Calculated properties

1. YScZnIn in #216: r²SCAN volume 22.6 Å³ per atom
2. Fr3NpF6 in #12: r²SCAN volume 26.6 Å³ per atom
3. Rb4MgAs2 in R-3m: r2SCAN+rVV10 volume 42.7 Å³ per atom
4. Ca4CdTe5 in #166: r2SCAN+rVV10 volume 31.1 Å³ per atom